Computed values

When La4 Sb1 Si1 Te2 (space group Imma, no. 74) is calculated with DFT (PBEsol), the formation energy is -1.29 eV/atom.
When Bi8 O8 S1 Te3 (space group P4/mmm, no. 123) is calculated with HSE06 hybrid DFT (remark: doubtful: it includes the strain energy of another functional's geometry), the formation energy is -0.86 eV/atom.
When As2 Ga5 P2 Sb1 (space group C2, no. 5) is calculated with PBEsol+D3(BJ), the formation energy is -0.24 eV/atom.
We ran PET-OMat-S (machine-learned potential) on Co1 Ir1 V6 (space group I4/mmm, no. 139) and found that its formation energy is -0.25 eV/atom.
We ran SevenNet-0 (machine-learned potential) on LiFeSe2 (space group P63mc) and found that its formation energy is -0.60 eV/atom.
When Cr1 Ni6 Pb1 (space group P4/mmm, no. 123) is calculated with MS0 (remark: doubtful), the formation energy is 0.11 eV/atom.
We ran DFT (PBEsol) on CoGe (space group F-43m) and found that its formation energy is 0.53 eV/atom.
We ran HSE06 hybrid DFT on HfTi5Sn4 (space group P4/m) (remark: doubtful: it includes the strain energy of another functional's geometry) and found that its formation energy is -0.27 eV/atom.
When Ta2Fe3Al (space group P4/mmm) is calculated with PET-OMat-S (machine-learned potential), the formation energy is -0.29 eV/atom.
When P1 Si1 (space group P6_3mc, no. 186) is calculated with OFR2 (remark: doubtful: it includes the strain energy of another functional's geometry), the formation energy is 0.06 eV/atom. As measured, P1 Si1 (Cmc21) has a formation enthalpy of -15 kcal/mol.
We ran r2SCAN meta-GGA on C4 Hf4 Zr1 (space group I4/m, no. 87) and found that its formation energy is -1.06 eV/atom.
When Pb1 Se8 Zr5 (space group C2/m, no. 12) is calculated with rVV10, the formation energy is -1.07 eV/atom.